Computed values

Task: estimate the PBE0@PBE result for GaNaK$_{2}$As$_{2}$ (Ibam) (-3% equibiaxial strain in (001), other strain components zero).
Answer: calculated band gap 2.56 eV

Task: estimate the MACE-MPA-0 (machine-learned potential) result for TaLa$_{3}$O$_{7}$ (Cmmm) (biaxially strained by -0.5% in the (001) plane).
Answer: strain energy 0.514 meV per atom and average in-plane stress (σ$_{xx}$ + σ$_{yy}$)/2 (tensile > 0) -1.066 GPa

Task: estimate the GGA-PBEsol result for a two-dimensional structure of In$_{3}$SbTe$_{6}$.
Answer: E$_{form}$ -0.18 eV per atom

Task: estimate the GGA-PBE result for ordered Ga$_{0.5}$Al$_{0.5}$Bi (P$\bar{4}$m2) (remark: doubtful).
Answer: G$_{H}$ 15.84 GPa, Young's modulus (Voigt–Reuss–Hill average) 41.59 GPa, elastic stiffness coefficient c$_{11}$ 55.69 GPa, elastic stiffness coefficient c$_{12}$ 28.94 GPa, elastic stiffness coefficient c$_{13}$ 27.38 GPa and elastic stiffness coefficient c$_{33}$ 55.45 GPa